Computed values

initially clean bixbyite Y₂O₃(111) after adsorption of 4.6 HCl/nm², surface area of 1.94 nm² per cell by r2SCAN+rVV10 (remark: a rebuilt layer, which a real surface needn't reach) -> number of back bonds broken in the simulation cell 4
amorphous HfO2 with 6.7 OH per nm², reaction O-H* + HfCpCl3 → O-HfCl3* + CpH (HfCpCl3 = trichloro(cyclopentadienyl)hafnium) at a full inhibitor layer of (dimethylamino)trimethylsilane (bound by SiMe3(NMe2) + H* → SiC3H9* + C2H7N; 2.5 per nm²), less one molecule per cell,, 1.19 nm² cell, gas at 10 Pa by transition-state theory on ωB97M-V//r2SCAN+rVV10 (remark: not checked against measurements; one patch of a glass that a learned potential made; with estimated vibrations) -> log10(r_net / s⁻¹) per site at 150 °C, competing reactions neglected -4.9, log10(r_net / s⁻¹) per site at 250 °C, competing reactions neglected -2.4, log10(r_net / s⁻¹) per site at 350 °C, competing reactions neglected -2.4
amorphous SiO2 with 4.1 OH per nm², reaction Mo(CO)6 → Mo(CO)5* + CO, 1.45 nm² cell, gas at 10 Pa by transition-state theory on optB88-vdW//r2SCAN+rVV10 (remark: r2SCAN+rVV10 missed its lab check on sticking probabilities; one patch of a glass that a learned potential made; the slab has a lower form) -> log10(r_net / s⁻¹) per site at 150 °C, competing reactions neglected -2.9, log10(r_net / s⁻¹) per site at 250 °C, competing reactions neglected -2.5, log10(r_net / s⁻¹) per site at 350 °C, competing reactions neglected -2.1, log10(r_net / s⁻¹) per site at 450 °C, competing reactions neglected -1.8
w-ZnO:Mg with Mg at 50% of cation sites, zero stress, one Zn₂₄Mg₂₄O₄₈ special quasirandom structure (SQS), single-domain by PBEsol (remark: not checked against measurements) -> piezoelectric stress coefficient e33 1.48 C/m², piezoelectric stress coefficient e31 -0.64 C/m², piezoelectric stress coefficient e15 -0.45 C/m², e31,eff of a substrate-clamped thin film -1.49 C/m²
Ta(NtBu)(NEt2)3 adsorbed on Ge(100)-(2×1), with one Cl on each dimer atom, 0.39 intact molecules per nm² by RPBE-D3//r2SCAN+rVV10 (remark: not checked against measurements; the gap nearly closes, so it's sensitive to the cell and method) -> electronic adsorption energy ΔE_ads, exothermic negative -0.72 eV
aqueous-phase reaction between H₂O₂ and Sn(OH)₃(NHSn(OH)₃) producing Sn(OH)₃(OOH) and Sn(OH)₃(NH₂), pure water as a continuum only, non-dissociated solutes at 1 mol/L by LC-ωPBE-D3(BJ)/SMD//B3LYP-D4 (remark: checked against only a few measurements) -> reaction free energy at 25 °C 7.2 kJ/mol
AlCl₃ on an a-Si₃N₄ slab with 4.3 NH₂ and 4.3 NH per nm², 0.86 intact molecules per nm² by r2SCAN+rVV10 (remark: not checked against measurements; one small patch, and a learned potential made the glass; counts from the monomer, though the vapour can be largely dimers; the surface is metastable, as it has a lower form) -> electronic adsorption energy ΔE_ads, exothermic negative -2.53 eV
gas-phase DEA reaction CH₂CN + e⁻ → CHCN⁻ + H, parent molecule: cyanomethyl radical by PBE0-D3(BJ)//ωB97X-D3(BJ) (remark: not checked against measurements) -> thermochemical threshold E_th(0 K) 2.41 eV
amorphous InGaZnO4 of low density (5.24 g/cm³), O atom (of a hydroxyl; neighbours Ga at 1.88 Å (which has 4 O), In at 2.15 Å (5 O); H at 0.966 Å; 0.97 Å from the defect) at interstitial H (charge +1; as a hydroxyl; nearest metals Ga at 2.4 Å, In at 2.6 Å, Zn at 3.2 Å, Zn at 3.4 Å and Ga at 3.8 Å) by r2SCAN ΔSCF (remark: a learned potential made the glass; the structure isn't a minimum in HSE06; without the cell's charged background, about 0.2 eV higher per unit of positive charge) -> XPS chemical shift ΔE_b of the O 1s level relative to its mean in the defect-free film 2.02 eV
Cu at the Mo/α-Al₂O₃ coincidence phase boundary, (110) plane of Mo against the Al-terminated (0001) plane of α-Al₂O₃, preferred interstitial site, one solute in every 0.77 nm², 11:4 surface cells coincident, 7.1° twist, Al₂O₃ lattice strained by 2.4% and -3.9% by r2SCAN (remark: not checked against measurements; an idealized interface, with no sites tried inside the Al2O3; the cell's two interfaces act on each other across the thin layer) -> energy of the segregated solute minus that of the solute on a substitutional site in bulk Mo -1.49 eV
amorphous In-Ga-Zn oxide (In:Ga:Zn = 2:1:2), O atom (bonded to 3 In; 1.64 Å from the defect) at interstitial H (charge +1; as a hydroxyl; nearest metals In at 2.6 Å, Zn at 2.7 Å, In at 2.7 Å, In at 2.7 Å and In at 2.8 Å) by HSE06 on r2SCAN geometries (remark: such values missed their lab check; a learned potential made the glass; the sign means little, as η is near 1) -> nuclear quadrupole coupling constant C_Q of ¹⁷O 4.68 MHz
gaseous BHI2 by PBE0-D3(BJ) -> electric dipole moment 0.14 D, highest occupied molecular orbital (HOMO) level -7.65 eV, computed HOMO–LUMO separation 5.27 eV, zero-point energy 34.0 kJ/mol, entropy S°(T) at T = 298 K 307 J/(mol K)
perovskite-phase BaZrO₃, epitaxial (111) film, 0% in-plane biaxial strain, P-1 symmetry by PBEsol (remark: not checked against measurements; its symmetry isn't settled) -> strain energy with respect to the stress-free structure 0.1 meV per formula unit, ½(σ_11 + σ_22) in the film plane (positive when tensile) 0.1 GPa
tetragonal (P42/nmc) ZrO2 with Y on 6.25% of the cation sites and Nb on 6.25% of the cation sites, clamped to the polar phase's (001) plane at 0% biaxial strain, in its own lowest orientation, one quasi-random Zr28Y2Nb2O64 cell by r2SCAN (remark: the same calculation in r2SCAN+rVV10 missed its lab check) -> relative energy (polar Pca2_1 film = 0) 17.4 meV per formula unit
reaction Ru(EtCp)(dmpd)* → Ru(cyclo[C(CHCH3)CHCHCHCH])(dmpd)* + H* on Ru(0001) precovered with 5.0 H per nm², 1.59 nm² cell, dmpd: 2,4-dimethylpentadienyl by rev-vdW-DF2 (remark: the search may have missed a lower arrangement of the layer) -> carbon-hydrogen distance in the activated complex (bond being broken) 1.45 Å, imaginary frequency of the transition state (magnitude, rigid slab) 861 1/cm, net Bader charge on the adsorbate in the activated complex -0.06 e, zero-point energy correction to the forward activation energy -0.15 eV
O diffusion into the Cu(100) surface, 1.7 O nm⁻², initial state: lowest-energy site ≤ 2.15 Å deep, final state: lowest-energy site 2.15–4.3 Å deep by rev-vdW-DF2 -> effective barrier for the overall process, ZPE not included 0.29 eV, zero-point energy (ZPE) contribution to the activation barrier -0.01 eV, attempt frequency ν_0 (T = 300 °C) 6.1e+12 s⁻¹